DFT results

formula & symmetry & case & functional & remark & result \\
\hline
GeN$_{2}$SiV$_{4}$ & P$\bar{6}$m2 & (11$\bar{2}$0) face, 5.9-Å-thick slab & r²SCAN & - & average DOS within approximately ±0.2 eV of the Fermi level 0.888 states/eV per atom \\
FePdPt$_{4}$ & - & slab cut parallel to the (101) plane, approximately 11 Å thick & HSE06 & - & average DOS within approximately ±0.2 eV of the Fermi level 0.468 states/eV per atom; spin polarisation near the Fermi level -27.23 %; maximum local spin moment 3.719 μ_B \\
HfIr$_{2}$Y & P4/mmm & (110) face, 9.1-Å-thick slab & WC & - & average DOS within approximately ±0.2 eV of the Fermi level 0.618 states/eV per atom \\
AuBaMg & P4/nmm & - & r²SCAN+SOC & - & average DOS within approximately ±0.2 eV of the Fermi level 0.712 states/eV per atom \\
Si$_{4}$Sr$_{5}$ & C2/m & - & LDA & - & average DOS within approximately ±0.2 eV of the Fermi level 0.421 states/eV per atom \\
NSnY$_{2}$ & P6$_{3}$/mmc & (10$\bar{1}$0) face, 15.1-Å-thick slab & GGA-PBEsol & - & average DOS within approximately ±0.2 eV of the Fermi level 0.491 states/eV per atom \\
CoTi2Si2 & P4/mbm & (100) surface, 8.8 Å film & r²SCAN & - & average DOS within approximately ±0.2 eV of the Fermi level 0.530 states/eV per atom \\
InRuZr & Cmcm & (110) face, 8.1-Å-thick slab & WC & - & average DOS within approximately ±0.2 eV of the Fermi level 0.666 states/eV per atom \\
Y3PtIn3Sn2 & - & (10-10) film, about 13 Å thick (on the ordered crystal's own axes) & TM & - & average DOS within approximately ±0.2 eV of the Fermi level 0.378 states/eV per atom \\
Fe$_{3}$MnNi$_{3}$Pt & P4mm & (110) face, 5.5-Å-thick slab & WC & - & average DOS within approximately ±0.2 eV of the Fermi level 0.901 states/eV per atom; spin polarisation near the Fermi level -56.99 %; maximum local spin moment 4.093 μ_B \\
CuHf$_{5}$Zn$_{4}$ & P4/mmm & (101) face, 9.5-Å-thick slab & vdW-DF3-opt2 & - & average DOS within approximately ±0.2 eV of the Fermi level 0.986 states/eV per atom \\
BiCs$_{2}$F$_{6}$ & Fm$\bar{3}$m & (111) face, 5.4-Å-thick slab & GGA-PBEsol & doubtful: the average over energy may be far from the value at the Fermi level itself, and can even change the other way & average DOS within approximately ±0.2 eV of the Fermi level 0.544 states/eV per atom \\
Au$_{6}$MgPd & Fmmm & (110) face, 4.7-Å-thick slab & r²SCAN & - & average DOS within approximately ±0.2 eV of the Fermi level 0.276 states/eV per atom \\
Nb$_{5}$Ta$_{2}$ & R$\bar{3}$m & (0001) face, 13.3-Å-thick slab & HSE06 & - & average DOS within approximately ±0.2 eV of the Fermi level 0.992 states/eV per atom \\
Sc3SiN & - & (100) film, about 9 Å thick (on the ordered crystal's own axes) & GGA-PBEsol & - & average DOS within approximately ±0.2 eV of the Fermi level 0.907 states/eV per atom \\
Ag$_{2}$AsSbSr & P4/nmm & - & HSE06 & doubtful & average DOS within approximately ±0.2 eV of the Fermi level 0.361 states/eV per atom \\
Fe$_{4}$NiPd$_{3}$ & C2/m & (010) face, 6.8-Å-thick slab & HSE06 & - & average DOS within approximately ±0.2 eV of the Fermi level 0.343 states/eV per atom; maximum local spin moment 3.458 μ_B \\
AgInSn & R3m & (11$\bar{2}$0) face, 5.0-Å-thick slab & r²SCAN+SOC & doubtful & average DOS within approximately ±0.2 eV of the Fermi level 0.473 states/eV per atom \\
CrB-type niobium monoboride & - & (100) face, 4.9-Å-thick slab & GGA-PBEsol & - & average DOS within approximately ±0.2 eV of the Fermi level 0.769 states/eV per atom \\
La$_{2}$O & P4/mmm & (110) face, 5.1-Å-thick slab & HISS & - & average DOS within approximately ±0.2 eV of the Fermi level 0.608 states/eV per atom \\
Ba$_{2}$Ga$_{3}$Si & P$\bar{6}$m2 & (11$\bar{2}$0) face, 4.3-Å-thick slab & r²SCAN & - & average DOS within approximately ±0.2 eV of the Fermi level 0.725 states/eV per atom \\
Ge$_{4}$MoRu & P2$_{1}$/m & (010) face, 5.2-Å-thick slab & GGA-PBEsol & - & average DOS within approximately ±0.2 eV of the Fermi level 0.520 states/eV per atom \\
CaMg5Y4 & P4/mmm & (101) surface, 11.1 Å film & r²SCAN+D3(BJ) & - & average DOS within approximately ±0.2 eV of the Fermi level 1.131 states/eV per atom \\
PPtRu & - & slab cut parallel to the (110) plane, approximately 8 Å thick & HISS+SOC & - & average DOS within approximately ±0.2 eV of the Fermi level 0.339 states/eV per atom \\
InPdPt & C2/m & (010) face, 8.2-Å-thick slab & HSE06 & - & average DOS within approximately ±0.2 eV of the Fermi level 0.321 states/eV per atom \\
Li (elemental lithium) & - & slab cut parallel to the (0001) plane, thickness of about 15 Å, with substitution of the outermost Li by Ag & r²SCAN & - & average DOS within approximately ±0.2 eV of the Fermi level 0.356 states/eV per atom \\
Ga$_{2}$Mg$_{5}$Rh$_{4}$ & P$\bar{1}$ & (001) face, 14.9-Å-thick slab & GGA-PBEsol & - & average DOS within approximately ±0.2 eV of the Fermi level 0.354 states/eV per atom \\
Ag$_{3}$Au$_{8}$ & - & slab cut parallel to the (100) plane, roughly 13 Å in thickness, a {510} face of the cubic parent, outermost gold substituted with mercury & HISS & - & average DOS within approximately ±0.2 eV of the Fermi level 0.201 states/eV per atom \\
C$_{2}$GeHf$_{4}$P & P$\bar{6}$m2 & (11$\bar{2}$0) face, 8.3-Å-thick slab & rev-vdW-DF2 & - & average DOS within approximately ±0.2 eV of the Fermi level 0.377 states/eV per atom \\
SnTe$_{5}$ & - & slab cut parallel to the (100) plane, thickness of about 11 Å, with substitution of the outermost Te by Se & PBEsol+SOC & - & average DOS within approximately ±0.2 eV of the Fermi level 0.564 states/eV per atom \\
Ba$_{3}$Ga$_{4}$Si$_{2}$ & C2/m & (110) face, 12.1-Å-thick slab & r²SCAN & - & average DOS within approximately ±0.2 eV of the Fermi level 0.478 states/eV per atom \\
AuCuIn & - & slab cut parallel to the (001) plane, thickness ≈ 14 Å, indices referred to the ordered cell, Al substituted for the outermost In & HISS & doubtful & average DOS within approximately ±0.2 eV of the Fermi level 0.260 states/eV per atom \\